Computed values

Pt diffusing along the Cu(111)/TiN(111) CSL interface (N termination) (matched at 4:3 surface cells, rotated by 30°, TiN strained by -2.4% and -2.4%) was studied in GGA-PBEsol (remark: the same calculation in r2SCAN missed its lab check; an idealized interface), where its substitutional Pt energy relative to the most stable Pt site there equals 0.00 eV and its relative energy of the substitutional Pt–vacancy pair on Cu sites, referenced to the most stable Pt state there equals 0.42 eV.